With r2SCAN, we obtain for GeLa6Pt3 in P21/m a plasma energy ħω_p of 1.59 eV, a Fermi velocity vF (rms) of 1.76 ×10⁵ m/s, a product of resistivity and mean free path of 37.2 ×10⁻¹⁶ Ω m², a lowest plasma frequency ωp of 1.29 eV, a largest intraband plasma frequency of 1.86 eV and a product of bulk resistivity and mean free path (ρ0λ) along the optimal axis of 28.2 ×10⁻¹⁶ Ω m². Calculations on AgGa2LaNi in P4/nmm with r2SCAN yield a plasma energy ħω_p of 4.37 eV, a Fermi velocity vF (rms) of 4.81 ×10⁵ m/s, a product of resistivity and mean free path of 13.1 ×10⁻¹⁶ Ω m², a lowest plasma frequency ωp of 2.77 eV, a largest intraband plasma frequency of 4.98 eV and a product of bulk resistivity and mean free path (ρ0λ) along the optimal axis of 10.1 ×10⁻¹⁶ Ω m². Calculations on Mg2HfZr2 in I4/mmm with r2SCAN yield a plasma energy ħω_p of 3.85 eV, a Fermi velocity vF (rms) of 4.38 ×10⁵ m/s, a product of resistivity and mean free path of 15.8 ×10⁻¹⁶ Ω m², a lowest plasma frequency ωp of 2.92 eV, a largest intraband plasma frequency of 4.23 eV and a product of bulk resistivity and mean free path (ρ0λ) along the optimal axis of 12.9 ×10⁻¹⁶ Ω m². Calculations on AlNbPdTi in P4mm with r2SCAN yield a plasma energy ħω_p of 3.26 eV, a Fermi velocity vF (rms) of 4.15 ×10⁵ m/s, a product of resistivity and mean free path of 21.2 ×10⁻¹⁶ Ω m², a lowest plasma frequency ωp of 3.01 eV, a largest intraband plasma frequency of 3.71 eV and a product of bulk resistivity and mean free path (ρ0λ) along the optimal axis of 19.1 ×10⁻¹⁶ Ω m². With r2SCAN, we obtain for Ag2GaMg in P63/mmc a plasma energy ħω_p of 6.56 eV, a Fermi velocity vF (rms) of 11.1 ×10⁵ m/s, a product of resistivity and mean free path of 13.1 ×10⁻¹⁶ Ω m², a lowest plasma frequency ωp of 4.82 eV, a largest intraband plasma frequency of 7.28 eV and a product of bulk resistivity and mean free path (ρ0λ) along the optimal axis of 11.0 ×10⁻¹⁶ Ω m². With r2SCAN, we obtain for Zr4Al2S in C2/m a plasma energy ħω_p of 3.46 eV, a Fermi velocity vF (rms) of 3.86 ×10⁵ m/s, a product of resistivity and mean free path of 16.4 ×10⁻¹⁶ Ω m², a lowest plasma frequency ωp of 2.81 eV, a largest intraband plasma frequency of 4.41 eV and a product of bulk resistivity and mean free path (ρ0λ) along the optimal axis of 10.3 ×10⁻¹⁶ Ω m². Calculations on Sc3Pt4Ga4 in Immm with r2SCAN yield a plasma energy ħω_p of 3.89 eV, a Fermi velocity vF (rms) of 4.02 ×10⁵ m/s, a product of resistivity and mean free path of 15.1 ×10⁻¹⁶ Ω m², a lowest plasma frequency ωp of 3.02 eV, a largest intraband plasma frequency of 5.01 eV and a product of bulk resistivity and mean free path (ρ0λ) along the optimal axis of 8.73 ×10⁻¹⁶ Ω m². With r2SCAN, we obtain for Ag3Sc3Zr2 in Immm a plasma energy ħω_p of 3.34 eV, a Fermi velocity vF (rms) of 3.00 ×10⁵ m/s, a product of resistivity and mean free path of 14.4 ×10⁻¹⁶ Ω m², a lowest plasma frequency ωp of 2.91 eV, a largest intraband plasma frequency of 3.62 eV and a product of bulk resistivity and mean free path (ρ0λ) along the optimal axis of 13.2 ×10⁻¹⁶ Ω m². Calculations on BZr2 in C2/m with r2SCAN yield a plasma energy ħω_p of 2.31 eV, a Fermi velocity vF (rms) of 3.00 ×10⁵ m/s, a product of resistivity and mean free path of 29.3 ×10⁻¹⁶ Ω m², a lowest plasma frequency ωp of 1.73 eV, a largest intraband plasma frequency of 2.63 eV and a product of bulk resistivity and mean free path (ρ0λ) along the optimal axis of 23.1 ×10⁻¹⁶ Ω m². Calculations on Al4Co2NiPt in R-3m with r2SCAN yield a plasma energy ħω_p of 5.74 eV, a Fermi velocity vF (rms) of 8.73 ×10⁵ m/s, a product of resistivity and mean free path of 13.4 ×10⁻¹⁶ Ω m², a lowest plasma frequency ωp of 5.54 eV, a largest intraband plasma frequency of 5.83 eV and a product of bulk resistivity and mean free path (ρ0λ) along the optimal axis of 13.0 ×10⁻¹⁶ Ω m². Calculations on Sc5Al3C4 in P4/mbm with r2SCAN yield a plasma energy ħω_p of 2.21 eV, a Fermi velocity vF (rms) of 3.16 ×10⁵ m/s, a product of resistivity and mean free path of 36.0 ×10⁻¹⁶ Ω m², a lowest plasma frequency ωp of 1.92 eV, a largest intraband plasma frequency of 2.70 eV and a product of bulk resistivity and mean free path (ρ0λ) along the optimal axis of 28.5 ×10⁻¹⁶ Ω m². With r2SCAN, we obtain for GaMnPt5 in P4/mmm a plasma energy ħω_p of 5.34 eV, a Fermi velocity vF (rms) of 4.91 ×10⁵ m/s, a product of resistivity and mean free path of 10.1 ×10⁻¹⁶ Ω m², a lowest plasma frequency ωp of 4.73 eV, a largest intraband plasma frequency of 5.62 eV and a product of bulk resistivity and mean free path (ρ0λ) along the optimal axis of 9.54 ×10⁻¹⁶ Ω m². With r2SCAN, we obtain for SrCu3Ag2 in P6/mmm a plasma energy ħω_p of 5.89 eV, a Fermi velocity vF (rms) of 7.97 ×10⁵ m/s, a product of resistivity and mean free path of 12.2 ×10⁻¹⁶ Ω m², a lowest plasma frequency ωp of 4.82 eV, a largest intraband plasma frequency of 7.58 eV and a product of bulk resistivity and mean free path (ρ0λ) along the optimal axis of 7.89 ×10⁻¹⁶ Ω m². With r2SCAN, we obtain for NbNiSn in P63/mmc a plasma energy ħω_p of 2.76 eV, a Fermi velocity vF (rms) of 2.63 ×10⁵ m/s, a product of resistivity and mean free path of 18.9 ×10⁻¹⁶ Ω m², a lowest plasma frequency ωp of 2.39 eV, a largest intraband plasma frequency of 3.38 eV and a product of bulk resistivity and mean free path (ρ0λ) along the optimal axis of 13.0 ×10⁻¹⁶ Ω m². Calculations on Ga4HfRh5 in P4/mmm with r2SCAN yield a plasma energy ħω_p of 4.20 eV, a Fermi velocity vF (rms) of 5.67 ×10⁵ m/s, a product of resistivity and mean free path of 18.1 ×10⁻¹⁶ Ω m², a lowest plasma frequency ωp of 3.86 eV, a largest intraband plasma frequency of 4.36 eV and a product of bulk resistivity and mean free path (ρ0λ) along the optimal axis of 15.9 ×10⁻¹⁶ Ω m². With r2SCAN, we obtain for Y3ScZn2 in P4/mmm a plasma energy ħω_p of 3.12 eV, a Fermi velocity vF (rms) of 3.37 ×10⁵ m/s, a product of resistivity and mean free path of 19.1 ×10⁻¹⁶ Ω m², a lowest plasma frequency ωp of 2.26 eV, a largest intraband plasma frequency of 3.47 eV and a product of bulk resistivity and mean free path (ρ0λ) along the optimal axis of 16.1 ×10⁻¹⁶ Ω m². With r2SCAN, we obtain for SrMn2Si2 in I4/mmm a plasma energy ħω_p of 1.30 eV, a Fermi velocity vF (rms) of 2.39 ×10⁵ m/s, a product of resistivity and mean free path of 73.6 ×10⁻¹⁶ Ω m², a lowest plasma frequency ωp of 1.15 eV, a largest intraband plasma frequency of 1.37 eV and a product of bulk resistivity and mean free path (ρ0λ) along the optimal axis of 67.8 ×10⁻¹⁶ Ω m². With r2SCAN, we obtain for AlMg14Zn in P4/mmm a plasma energy ħω_p of 7.00 eV, a Fermi velocity vF (rms) of 10.2 ×10⁵ m/s, a product of resistivity and mean free path of 10.7 ×10⁻¹⁶ Ω m², a lowest plasma frequency ωp of 6.89 eV, a largest intraband plasma frequency of 7.20 eV and a product of bulk resistivity and mean free path (ρ0λ) along the optimal axis of 10.2 ×10⁻¹⁶ Ω m². With r2SCAN, we obtain for CoIrSi2Y in I-4m2 a plasma energy ħω_p of 4.21 eV, a Fermi velocity vF (rms) of 5.29 ×10⁵ m/s, a product of resistivity and mean free path of 16.5 ×10⁻¹⁶ Ω m², a lowest plasma frequency ωp of 3.60 eV, a largest intraband plasma frequency of 5.22 eV and a product of bulk resistivity and mean free path (ρ0λ) along the optimal axis of 11.8 ×10⁻¹⁶ Ω m². Calculations on CuPt2Zn3 in P-3m1 with r2SCAN yield a plasma energy ħω_p of 6.47 eV, a Fermi velocity vF (rms) of 8.27 ×10⁵ m/s, a product of resistivity and mean free path of 10.7 ×10⁻¹⁶ Ω m², a lowest plasma frequency ωp of 5.85 eV, a largest intraband plasma frequency of 6.76 eV and a product of bulk resistivity and mean free path (ρ0λ) along the optimal axis of 9.86 ×10⁻¹⁶ Ω m². Calculations on Ga3Ir2Li3 in R3m with r2SCAN yield a plasma energy ħω_p of 5.48 eV, a Fermi velocity vF (rms) of 6.94 ×10⁵ m/s, a product of resistivity and mean free path of 12.8 ×10⁻¹⁶ Ω m², a lowest plasma frequency ωp of 3.74 eV, a largest intraband plasma frequency of 6.17 eV and a product of bulk resistivity and mean free path (ρ0λ) along the optimal axis of 10.4 ×10⁻¹⁶ Ω m². Calculations on Ir2PdSc4Zn in R-3m with r2SCAN yield a plasma energy ħω_p of 4.44 eV, a Fermi velocity vF (rms) of 4.78 ×10⁵ m/s, a product of resistivity and mean free path of 12.5 ×10⁻¹⁶ Ω m², a lowest plasma frequency ωp of 4.13 eV, a largest intraband plasma frequency of 4.59 eV and a product of bulk resistivity and mean free path (ρ0λ) along the optimal axis of 12.0 ×10⁻¹⁶ Ω m². With r2SCAN, we obtain for AlGaNiRu in Pmmm a plasma energy ħω_p of 4.85 eV, a Fermi velocity vF (rms) of 7.02 ×10⁵ m/s, a product of resistivity and mean free path of 16.5 ×10⁻¹⁶ Ω m², a lowest plasma frequency ωp of 4.71 eV, a largest intraband plasma frequency of 5.04 eV and a product of bulk resistivity and mean free path (ρ0λ) along the optimal axis of 15.7 ×10⁻¹⁶ Ω m². Calculations on Ca2MgZn3 in R-3m with r2SCAN yield a plasma energy ħω_p of 5.55 eV, a Fermi velocity vF (rms) of 6.63 ×10⁵ m/s, a product of resistivity and mean free path of 11.8 ×10⁻¹⁶ Ω m², a lowest plasma frequency ωp of 5.25 eV, a largest intraband plasma frequency of 5.70 eV and a product of bulk resistivity and mean free path (ρ0λ) along the optimal axis of 11.5 ×10⁻¹⁶ Ω m².